Computed values

Compound	Case	Method	Remark	Oxygen-17 quadrupolar coupling C_Q [MHz]	EFG asymmetry parameter η
InGaZnO₄ in a low-density amorphous state at 4.75 g/cm³	O atom (bonded to 1 In, 1 Ga and 1 Zn; 3.73 Å from the defect) at interstitial H (charge +1; as a hydroxyl; nearest metals Ga at 2.2 Å, Zn at 2.3 Å, Zn at 2.4 Å, In at 3.1 Å and Ga at 3.1 Å)	DFT-r2SCAN	such values missed their lab check; a learned potential made the glass; includes a lasting rearrangement of the glass	5.75	0.30